compound	system	functional	remark	result
pristine molybdenum (110) substrate	C atom (bonded to H and 2 C, and to 3 Mo of the surface) of intact adsorbed HfCp2Me2, adsorbed at an areal density of 0.89/nm²	RPBE ΔSCF on r2SCAN+rVV10 geometries	not checked against measurements; partly dissociated, with a bond stretched by over 18%; at best metastable, as a reacted form is lower	core-level C 1s binding-energy shift (relative to C bonded to H, 2 C and Hf in gaseous HfCp2Me2, after adding the adsorbate-free surface's work function) -0.64 eV
Ru(0001) with a quarter monolayer of atomic oxygen adsorbed at hcp hollows in a (2×2) arrangement	C atom (in C2H6N; bonded to 3 H and N; C-N 1.46 Å) of the adsorbed product of the step Hf(NMe2)4 → Hf(NMe2)3* + NMe2*, adsorbed at an areal density of 0.99/nm²	PBEsol ΔSCF on r2SCAN+rVV10 geometries	not checked against measurements; the product may have lower forms	C 1s core-level shift relative to C bonded to 3 H and N in gas-phase Hf(NMe2)4 (adsorbate-free surface's work function added) -0.39 eV